Computed values

We ran r²SCAN on SrNiSi2 (R-3m, No. 166) (remark: metallic, and in good metals electrons carry most of the heat) and found that its electronic thermal conductivity from the Wiedemann–Franz law at 300 K is 47 W/(m K), its B/G ratio is 1.67, its longitudinal acoustic velocity is 5.98 km/s, its v_t is 3.45 km/s, its average sound speed v_avg is 3.83 km/s, its characteristic Debye temperature Θ is 428 K and its minimum lattice contribution to the thermal conductivity is 1.0 W/(m K). When TiRu6Al5 (Cmmm, No. 65) is calculated with r²SCAN, the V/N is 13 Å³/atom. We ran r²SCAN on Ba2Sr2Pd3 (C2/m, No. 12) and found that its d_NN(Pd–Pd) is 3.00 Å, its shortest Sr–Pd distance is 3.02 Å and its shortest Ba–Pd distance is 3.27 Å. We ran r²SCAN on HfZn8 (I4/mmm, No. 139) and found that its d_NN(Zn–Zn) is 2.61 Å and its shortest Hf–Zn distance is 2.82 Å. When Sc3N2 (R-3m, No. 166) is calculated with r²SCAN, the lightness (L*) is 62, the CIELAB a* (+ red, − green) is 4, the CIELAB b* is 16 and the chroma (C*_ab) is 17. When SrRhCu2 (R3m, No. 160) is calculated with r²SCAN, the ρλ product along the least favorable axis is 40.2 ×10⁻¹⁶ Ω m². When Mn2CoAl3 (P4/mmm) is calculated with r²SCAN, the B_0 is 101 GPa. We ran r²SCAN on Mg3Rh3CuGa2 (P-62m, No. 189) and found that its 400–700 nm absorption cross section per volume of a sphere in water in the small-particle limit is 18 μm²/μm³ and its 700–1350 nm absorption cross section per volume of a sphere in water in the small-particle limit is 5.0 μm²/μm³.